{"formula": "glassy InGaZnO₄", "case": "O atom (bonded to 2 Ga and 1 Zn at 1.85 to 1.95 Å) (the lower in coupling of 2 such), melt-quench model no. 8, without defects", "xc": "LAK on r2SCAN geometries", "remark": "such values missed their lab check; a learned potential made the glass", "¹⁷O QCC (C_Q) [MHz]": 3.59}